| formula | space group | system | theory | work function [eV] |
|---|---|---|---|---|
| Hf3Ni7(011) slab | P-1 | non-spin-polarized | r2SCAN meta-GGA | 3.23 |
| MgNiSb2(01-11) slab | P-3m1 | non-spin-polarized | r2SCAN meta-GGA | 4.06 |
| epsilon-Cu3Sn(001) slab | Pmmn | - | r2SCAN meta-GGA | 4.57 |
| ThRu3Si2(10-11) slab | P6/mmm | - | r²SCAN+rVV10 | 4.42 |
| ErCoC2(100) slab | Amm2 | non-spin-polarized | r2SCAN meta-GGA | 2.25 |
| FeB-type YPt(001) slab | - | - | r2SCAN meta-GGA | 3.18 |
| Nd3B2N4 | Immm | (100) surface | DFT (PBEsol) | 3.33 |
| Ti5Nb2Mo5(010) slab | C2/m | - | r2SCAN meta-GGA | 4.53 |
| Cs3Au2(001) slab | Pnma | - | r2SCAN meta-GGA | 1.80 |
| SrMg8Al4(001) slab | I4/mmm | - | r2SCAN meta-GGA | 4.02 |
| Y3PtGe2 | Pnma | (101) surface | r2SCAN meta-GGA | 3.00 |
| NdCo9Si4(001) slab | I4/mcm | - | r2SCAN meta-GGA | 3.49 |
| Ni2Pd | I41/amd | (116) surface | r2SCAN meta-GGA | 4.72 |
| YNi4Pt(131) slab | Cmmm | - | r2SCAN meta-GGA | 4.27 |
| Y5Ir3(111) slab | P4/ncc | - | r2SCAN meta-GGA | 2.94 |
| TiNbB3(151) slab | Cmcm | - | r2SCAN meta-GGA | 3.94 |
| Ti3P-type Ta3Si(101) slab | - | - | r²SCAN+rVV10 | 4.38 |
| In3SbTe2(011) slab | Immm | - | RPBE | 4.18 |
| Nd2BiN(001) slab | P4/nmm | - | r²SCAN+rVV10 | 3.82 |
| Li2CaAg(112) slab | Pnna | - | r2SCAN meta-GGA | 3.01 |
| Os2Pt(010) slab | Cmcm | - | r2SCAN meta-GGA | 5.54 |
| Zr3O2(0001) slab | R-3c | - | DFT (PBEsol) | 4.11 |
| CoNi3Si4 | P21/m | (011) surface, no spin | RPBE | 4.48 |
| Ba7Al10(0001) slab | R-3m | - | r2SCAN meta-GGA | 2.06 |
| Eu2VO4(110) slab | I4/mmm | - | r2SCAN meta-GGA | 3.24 |
| Pd3Se8(11-20) slab | R-3 | - | r²SCAN+rVV10 | 5.18 |
| Y3Mg2Pd3(023) slab | Cmcm | - | r2SCAN meta-GGA | 3.19 |
| MgAg6Al3(10-4) slab | P21/m | - | r2SCAN meta-GGA | 4.29 |
| Er2CoGa3 | P63/mmc | (10-10) surface | r2SCAN meta-GGA | 2.97 |
| Fe12Rh(41-50) slab | R-3 | - | r2SCAN meta-GGA | 4.64 |
| DyZnGa(11-24) slab | P63/mmc | - | r2SCAN meta-GGA | 3.74 |
| CuAl7Ti8N16(312) slab | P-1 | - | r2SCAN meta-GGA | 2.91 |